Simulation summary

Calculations on O on C's site next to P on Si's site in 4H-SiC [P63mc] (4H polytype, charge +2, spin 1/2, on the hexagonal site of C and the quasi-cubic site of Si, about Cs symmetry, nucleus: C with 4 Si at 1.88 to 1.89 Å, 4.58 Å from the atom with the most spin) with r2SCAN on HSE06 geometries (remark: in a test radical the isotropic part was over 25% off the all-electron value) yield an isotropic ¹³C hyperfine coupling constant of 13.6 MHz and an axial component b of the carbon-13 hyperfine tensor (A∥ = a + 2b) of 2.21 MHz.